[HSE06] Hf₄C₂AsS (P6̄m2, #187), (112̄0) facet, d_slab = 8.4 Å: electron work function = 3.58 eV
[HSE06] cubic Laves phase Cr₂Ta, Cu incorporated on the Ta sublattice, substituted fraction x = 1/8: substitution energy = 1.65 eV
[PBEsol] In₄Mg₄Ba₅ (C2/m, #12), (101) facet, d_slab = 9.4 Å (remark: doubtful: the cells may differ in a second way, such as a distortion that only some of them made, so their differences needn't come from the stated change): density of states within about 0.2 eV of the Fermi energy = 0.665 states/eV per atom
[vdW-DF2] ordered InCl₀.₂₅I₀.₇₅ (Cmmm, #65), Zn incorporated on the In sublattice (next to 1 Cl and 5 I), substituted fraction x = 1/16: total spin moment ms of the cell = 1.001 μ_B, maximum site-projected spin moment = 0.282 μ_B
[revPBE0] Li3PS4 (Pmn21), N substituting for S (site 2 of 3), 1 in 16: calculated gap between the highest occupied and lowest unoccupied levels = 2.346 eV, total spin moment ms of the cell = 1 μ_B, maximum site-projected spin moment = 0.520 μ_B
[r2SCAN+SOC] SrCu2O3 (Cmmm), Ag substituting for Cu, 1 in 12 (remark: doubtful: it includes the strain energy of another functional's geometry): substitution energy = 1.39 eV
[PBEsol] NbKO₃ (Pm, #6), Zn incorporated on the Nb sublattice, substituted fraction x = 1/8 (remark: doubtful): total spin moment ms of the cell = 2.986 μ_B, maximum site-projected spin moment = 0.372 μ_B
[WC] PtMo₃Se₂S₂Te₄ (Cm, #8): density of states within about 0.4 eV of the Fermi energy = 0.381 states/eV per atom
[HSE06] Rh₂CaSi₂ (I4/mmm, #139), (100) facet, d_slab = 4.0 Å: calculated VBM–CBM gap = 0.00 eV
[PET-OMat-S (machine-learned potential)] AgScSrSSe₂ (Cmcm, #63): bulk elastic modulus = 51 GPa
[r2SCAN+rVV10] ordered WSe₀.₇₅Te₁.₂₅ (Cm, #8): formation energy from the elements = -0.26 eV/atom
[HISS+SOC] NbNi (P4/mmm): density of states within about 0.2 eV of the Fermi energy = 0.694 states/eV per atom, Fermi velocity averaged over the Fermi surface = 5.869 10⁵ m/s
[r2SCAN] SnAg₃La₄ (I4/mmm, #139), (100) facet, d_slab = 5.4 Å: electron work function = 2.84 eV
[SOGGA] half-Heusler SnCoTa, Mo incorporated on the Ta sublattice, substituted fraction x = 1/8 (remark: doubtful: it includes the strain energy of another functional's geometry): substitution energy = 1.50 eV
[MACE-MPA-0+D3(BJ) (machine-learned potential)] hexagonal LaBr3 (P63/m), (0001) surface, 20.0 Å film: surface energy per unit area = 0.46 J/m^2
[optB86b-vdW] Cr₂₃C₆ (Fm3̄m, #225), Pb incorporated on the Cr sublattice (4-fold site), substituted fraction x = 1/23 (remark: doubtful: it includes the strain energy of another functional's geometry): substitution energy = 2.25 eV
[WC] HgCu₂SiS₃Se (Cm, #8), (010) facet, d_slab = 15.5 Å (remark: doubtful: it includes the strain energy of another functional's geometry): surface energy per unit area = 0.49 J/m^2
[HSE12s] B2 VRu (Pm-3m), Zr substituting for V, 1 in 16: density of states within about 0.4 eV of the Fermi energy = 0.862 states/eV per atom
[LDA] Al₂InAg₃Se₆ (I4̄, #82), Pb incorporated on the Al sublattice (site 3 of 3), substituted fraction x = 1/4: calculated widest gap in the density of states around EF = 0.594 eV, calculated gap between the highest occupied and lowest unoccupied levels = 0.000 eV
[r2SCAN] ZnMgCu₇Ca₃ (R3m, #160): atomic volume = 16.8 A^3/atom
[optB88-vdW] Nb5SiAs2 (I4/mcm), (100) surface, 10.0 Å film: density of states within about 0.2 eV of the Fermi energy = 0.685 states/eV per atom
[AM05] Zn₄La₂Ge₂CN (C2/m, #12): atomic volume = 16.9 A^3/atom
[PBEsol] GaBa₄O (Pmn2₁, #31), neutral Ba-site vacancy (13-fold site), 24-atom host supercell (remark: doubtful: a label or description may not fit the structure that was computed): density of states within about 0.4 eV of the Fermi energy = 0.963 states/eV per atom
[PET-OMat-S (machine-learned potential)] NbTa₂CN₂ (P3m1, #156): atomic volume = 11.2 A^3/atom